Computed values

At the hybrid DFT (HSE06) level, V_Sr in tetragonal O3SrTi (space group #140) (charge -1, spin 1/2, about C1 symmetry, nucleus: Sr with 12 O at 2.63 to 2.88 Å, 2.78 Å from the atom with the most spin) (remark: this charge is never the stable one; some of the distortion may be the host's own; the isotropic part lacks core polarization) shows an isotropic HFC of ⁸⁷Sr of 1.24 MHz and a dipolar hyperfine coupling constant T of ⁸⁷Sr (A∥ = a_iso + 2T) of -0.03 MHz.